- amorphous GaZnO_x (Ga/Zn = 1/1), Ga atom (bonded to 5 O; 2.96 Å from the defect) at interstitial H (charge -1; as a hydroxyl; nearest metals Zn at 2.2 Å, Zn at 2.5 Å, Ga at 2.7 Å, Ga at 2.8 Å and Ga at 3.0 Å): DFT (r2SCAN) (remark: such values missed their lab check; a learned potential made the glass; metals trap two of the electrons) ⁷¹Ga QCC (C_Q) -19.6 MHz, asymmetry parameter η of the electric field gradient tensor 0.68
- CO(ads) on (Al,Rh)-terminated RhAl(110) with Cl preadsorbed at 4.0 nm⁻², 1.01 nm² cell: optB88-vdW//rev-vdW-DF2 (remark: the same calculation in rev-vdW-DF2 missed its lab check on clean surfaces) adsorption energy (negative values indicate binding) -1.70 eV, coverage-induced change in adsorption energy from the clean surface (positive if weaker) 0.11 eV
- sapphire (Al$_2$O$_3$), Cl-on-O substitution next to a C-on-O substitution (ClO–CO), in its lowest form at each charge: hybrid DFT (HSE06) (remark: not checked against measurements) relaxation volume of the defect with charge 0 17.5 Å3
- ordered Hf$_{0.5}$Zr$_{0.5}$O$_2$ in Pc, La-on-Zr substitution next to a C-on-O substitution (LaZr–CO), polar orthorhombic phase, Hf and Zr in alternate (001) planes, charge 0, spin 1/2, on the O site with 1 Hf and 2 Zr at a mean 2.11 Å, about C1 symmetry, nucleus: O with 2 Hf at 2.15 to 2.18 Å and 2 Zr at 2.15 to 2.36 Å, 2.55 Å from the atom with the most spin: DD-PBE0 on HSE06 geometries (remark: the sign means little, as η is near 1) eQV_zz/h at the ¹⁷O nucleus -1.25 MHz
- bare (111) facet of bixbyite-structured Y$_2$O$_3$, ligand transfer O* + COF2 → O-COF* + F*, which hands F to a top Y atom (originally bonded to 5 O), 1.94 nm² cell: ωB97M-V//r²SCAN+rVV10 (remark: not checked against measurements; a higher saddle may lie on the way; the saddle covers only a later part of the step) E(TS) − E(adsorbed state) 0.83 eV, relative energy of the transition state, with the separated reactants as zero -1.38 eV
- elementary step CH$_3$CH$_2$I* → C$_2$H$_5$* + I* on CH$_3$-covered Ru(0001) with 5.9 preadsorbed CH$_3$ per nm², 1.02 nm² cell: optB88-vdW//rev-vdW-DF2 (remark: not checked against measurements) reaction energy for separately adsorbed reactants and products -1.64 eV
- few-layer WSe$_2$ (N = 6) with AbA BcB AbA CaC BcB CaC stacking, sites lettered from the bottom, anions in capitals: DFT (LDA) (remark: not checked against measurements) VBM relative to the vacuum level above -4.986 eV, E$_{CBM}$ w.r.t. the vacuum above the top surface -4.091 eV
- amorphous-phase Hf$_2$Si$_2$O$_5$N$_2$, reaction Hf-O + HBr → Hf-Br + H-O of one molecule with one Hf-O bond, at one 2.09 Å bond picked as typical, with the attacked Hf bonded to 5 O and 2 N, and the leaving O to 3 Hf at angles of 99° and 132° to the bond: PBE0-D3(BJ) on r²SCAN+rVV10 geometries (remark: a learned potential made the glass) theoretical Γ-point band gap of the cell before the molecule is introduced 5.32 eV
- cubic AsGa in F$\bar{4}$3m, Sn substituting for Ga at the As core of a 30° Shockley partial, Burgers vector 1/6⟨112⟩, line along ⟨110⟩, glide plane (111), core structure: glide set, with its core atoms paired along the line, one defect per 16.0 Å of line: DFT (r2SCAN) (remark: this method missed its lab check in Si; the core shifts or is rebuilt, so it depends on the defects' spacing; includes the potential of a charged line, which depends on the cell) binding energy to the dislocation (positive = attractive) for a mid-gap Fermi level, charge state -1 at the core and +1 in the bulk 0.14 eV, segregation energy to the dislocation for charge state +1, sign chosen so that positive means attraction -0.01 eV
- H$_3$PO$_4$-mediated Si–O bond hydrolysis in SiF$_3$–OSiF$_3$ (SiO$_2$ cluster model) in water, 3 further explicit waters, etchant at 1 mol/L, an alternative to the lowest path found, associative path: LC-ωPBE-D3(BJ)/SMD//B3LYP-D4 (remark: this method missed its lab check; rough, as a constrained structure stands in for a saddle; the vibrations don't confirm a saddle) Gibbs free energy barrier at 25 °C (largest rise from the reactants or any preceding minimum) 34.6 kJ/mol
- N_O near the a-Al$_2$O$_3$/a-InGaZnO$_4$ interface, 0.6 Å into the amorphous InGaZnO4 from interface 2, at a site bonded to 1 Al + 1 Ga + 1 In: DFT (r2SCAN) (remark: one site in one model; includes a wider rearrangement of the stack; not converged with the cell's size; an unsure charge correction; the same calculation in HSE06 missed its lab check) effective correlation energy U_eff at charge state +2 -1.10 eV, effective correlation energy U_eff at charge state +1 1.30 eV
- α-quartz O$_2$Si, interstitial H atom next to a Zr-on-Si substitution (H$_{\mathrm{i}}$–Zr$_{\mathrm{Si}}$), net spin 1 μB at charge 0 and 0 μB at charge -1, in a metastable form at charge 0: DFT (r2SCAN) (remark: one charge is never the lowest (negative U); such energies were too low in their lab check) E$_{em}$^vert (e⁻ capture, initial q = 0) 0.62 eV, vertical optical transition energy for electron ionization at q = -1 5.39 eV, vertical emission energy for radiative hole capture at charge state -1 1.22 eV, vertical valence-band-to-defect transition energy, initial charge 0 5.99 eV
- initially bare amorphous InGaZnO4, then modified (added HBr: 1.7 per nm²), recoil ejection of Br from the surface, kick along the outward normal to the Br atom, which has 1 Br-Ga bond to the surface and lies 0.52 Å below the highest atom, 1.16 nm² cell at 0 K: DFT (r2SCAN) (remark: not checked against measurements; a learned potential made the glass) energy to remove a neutral Br atom to infinity without relaxation 3.95 eV
- gas-phase reaction of ZnCl$_2$ with (CH$_3$)$_3$CNH$_2$ giving Zn((CH$_3$)$_3$CNH)Cl and HCl: collision-limit rate theory on PBE0-D3(BJ)//ωB97X-D3(BJ) (remark: the same calculation in ωB97M-V missed its lab check on rates; no saddle was found, and the real rate may be far lower) common logarithm of an upper bound on the second-order rate coefficient in cm³ molecule⁻¹ s⁻¹ at 100 °C in the infinite-pressure limit -23.5, common logarithm of an upper bound on the second-order rate coefficient in cm³ molecule⁻¹ s⁻¹ at 200 °C in the infinite-pressure limit -20.5, common logarithm of an upper bound on the second-order rate coefficient in cm³ molecule⁻¹ s⁻¹ at 300 °C in the infinite-pressure limit -18.5, common logarithm of an upper bound on the second-order rate coefficient in cm³ molecule⁻¹ s⁻¹ at 400 °C in the infinite-pressure limit -17.1
- IrO2 in P42/mnm, Be on O's site: DFT (r2SCAN) q$_{Bader}$(Be) 1.71 e, atomic magnetic moment of beryllium 0 μ_B, relaxation volume 1.9 Å3, minimum Be-O distance 1.61 Å
- amorphous In-Zn oxide (In:Zn = 1:2), In atom (bonded to 6 O; 2.65 Å from the defect) at interstitial H (charge +1; as a hydroxyl; nearest metals Zn at 2.3 Å, Zn at 2.5 Å, In at 2.7 Å, In at 2.7 Å and In at 2.7 Å): HSE06 on r²SCAN geometries (remark: such values missed their lab check, which had only other elements; a learned potential made the glass) quadrupole coupling constant C_Q of ¹¹⁵In -218 MHz